DFT results

Ti2N2O (I4/mmm) was studied in PBE+U (remark: doubtful), where its hole effective mass (harmonic mean over directions) equals 0.537 m_e.
Within vdW-DF-C09, PbCdSSe (No. 160) (biaxial ε<sub>∥</sub> = +1.5%, (0001) plane) is found to have a hole effective mass (harmonic mean over directions) of 0.524 m_e, a strain-induced change in total energy of 3.501 meV per atom and an avg. in-plane stress (+ = tension) of 1.493 GPa.
Within DFT-PBE, Ba<sub>3</sub>Ti<sub>2</sub>PbO<sub>9</sub> (No. 38) (at a pressure of 16 GPa) (remark: doubtful) is found to have a hole effective mass (harmonic mean over directions) of 1.329 m_e.
Bi<sub>2</sub>Se<sub>3</sub> (No. 62) (at a pressure of 6 GPa) was studied in DFT (LDA), where its hole effective mass (harmonic mean over directions) equals 0.461 m_e. As measured, Bi2Se3 (R-3m) at ambient pressure has a hole mass of 0.12 m_e.
Within rev-vdW-DF2, ScGe<sub>2</sub>SbTe<sub>5</sub> (No. 156) (+1% uniaxial deformation along [11-20]) is found to have a hole effective mass (harmonic mean over directions) of 0.131 m_e, a strain-induced change in total energy of 0.522 meV per atom and a uniaxial stress σ (positive in tension) of 0.608 GPa.
Within rev-vdW-DF2, tetragonal SiS2 (I-42d) is found to have a hole effective mass (harmonic mean over directions) of 1.042 m_e.
Mg4SSeTe2 (Cm) was studied in DFT-PBEsol, where its hole effective mass (harmonic mean over directions) equals 0.550 m_e and its total energy with respect to the Pm configuration with 46% unlike-atom pairs equals -6.738 meV per atom.
Within rSCAN, SnO (No. 31) (+2% uniaxial deformation along [001]) is found to have a hole effective mass (harmonic mean over directions) of 0.850 m_e.
Within DFT-r2SCAN, MgAl<sub>2</sub>SiO<sub>6</sub> (No. 164) (biaxial ε<sub>∥</sub> = +1.5%, (0001) plane) is found to have a hole effective mass (harmonic mean over directions) of 1.340 m_e.
Within DFT-PBE, La<sub>2</sub>ScLuO<sub>6</sub> (No. 156) (remark: doubtful) is found to have a hole effective mass (harmonic mean over directions) of 2.314 m_e.
Within PW91, HfZr<sub>2</sub>SiO<sub>8</sub> (No. 38) (remark: doubtful) is found to have a hole effective mass (harmonic mean over directions) of 2.622 m_e.
Ba<sub>2</sub>ZrTiO<sub>6</sub> (No. 123) (biaxial ε<sub>∥</sub> = +2.4%, (001) plane) was studied in r2SCAN+SOC (remark: doubtful), where its hole effective mass (harmonic mean over directions) equals 1.359 m_e.
In3GaTeSe3 (Pm) was studied in PBEsol+D3 (remark: doubtful: the gap is so narrow that the bands may be inverted), where its hole effective mass (harmonic mean over directions) equals 0.125 m_e.
Within DFT-PBE, ordered Sc<sub>0.75</sub>Al<sub>0.25</sub>N (No. 12) (+6.75% shear, axes [100] and [010]) (remark: doubtful: the gap is so narrow that the bands may be inverted) is found to have a hole effective mass (harmonic mean over directions) of 0.424 m_e.
Within revPBE, Cd<sub>2</sub>Zn<sub>3</sub>Se<sub>4</sub>Te (No. 44) (biaxial ε<sub>∥</sub> = +3%, (001) plane) is found to have a hole effective mass (harmonic mean over directions) of 0.201 m_e, a strain-induced change in total energy of 7.675 meV per atom and an avg. in-plane stress (+ = tension) of 1.384 GPa.
Within DFT-PBE, ZrSi<sub>2</sub>O<sub>6</sub> (No. 21) (remark: doubtful) is found to have a hole effective mass (harmonic mean over directions) of 1.894 m_e.
Within DFT-PBEsol, CdHfSi<sub>2</sub>O<sub>7</sub> (No. 5) is found to have a hole effective mass (harmonic mean over directions) of 2.132 m_e.
Na<sub>2</sub>Zn<sub>2</sub>CSe (No. 99) was studied in DFT-PBEsol, where its hole effective mass (harmonic mean over directions) equals 0.777 m_e, its G<sub>Hill</sub> equals 23.08 GPa, its VRH Young's modulus equals 54.73 GPa, its elastic constant C<sub>11</sub> equals 103.6 GPa and its elastic constant C<sub>12</sub> equals 36.42 GPa.
Within DFT-PBEsol, ordered AlAs<sub>0.875</sub>Sb<sub>0.125</sub> (No. 6) is found to have a hole effective mass (harmonic mean over directions) of 0.286 m_e, a G<sub>Hill</sub> of 36.38 GPa, a VRH Young's modulus of 92.88 GPa, a Poisson's ratio (Voigt–Reuss–Hill average) of 0.276 and a calculated Vickers hardness (empirical relation) of 5.494 GPa.
Within GLLB-SC, galena (PbS) (Fm-3m) is found to have a hole effective mass (harmonic mean over directions) of 0.174 m_e. Experimentally, it has a hole mass of 0.1 m_e (halite, density-of-states).
Cd<sub>2</sub>ZnSeTe<sub>2</sub> (No. 44) (biaxially strained by +3% in the (100) plane, cell otherwise fixed) was studied in DFT-PBEsol (remark: doubtful: the gap is so narrow that the bands may be inverted), where its hole effective mass (harmonic mean over directions) equals 0.079 m_e.
Tl<sub>3</sub>AsO<sub>3</sub> (No. 160) was studied in DFT-PBE (remark: doubtful), where its hole effective mass (harmonic mean over directions) equals 1.047 m_e.
ordered In<sub>0.5</sub>Al<sub>0.5</sub>N (No. 33) (+2% [010] uniaxial strain, lateral dimensions fixed) was studied in DFT (LDA), where its hole effective mass (harmonic mean over directions) equals 0.490 m_e.
bayerite (H<sub>3</sub>AlO<sub>3</sub>) (biaxial ε<sub>∥</sub> = -1%, (100) plane) was studied in PBE+D3(BJ) (remark: doubtful), where its hole effective mass (harmonic mean over directions) equals 1.488 m_e.